First-principles data

When BH2 adsorbed on Ir(211) precovered with 1.6 acac per nm² (1.82 nm² cell, acac: acetylacetonate) is calculated with r2SCAN+rVV10//rev-vdW-DF2 (remark: the same calculation in rev-vdW-DF2 missed its lab check on clean surfaces; the layer rearranges into a lower form than its reference; an adsorbed state may be short-lived; the search may have missed a lower arrangement of the layer), the formation energy (against BH3(g) and H2(g)) is -2.69 eV.

When SiH2Cl adsorbed on Ru/Si-terminated CsCl-type RuSi(110) precovered with 16.5 Ru per nm² (0.97 nm² cell) is calculated with r2SCAN+rVV10//rev-vdW-DF2 (remark: the same calculation in rev-vdW-DF2 missed its lab check on clean surfaces; the program warned about an electronic state; an adsorbed state may be short-lived), the formation energy (against SiH4(g), HCl(g) and H2(g)) is -3.10 eV and the change in adsorption energy from the clean surface (positive if weaker) is -0.72 eV.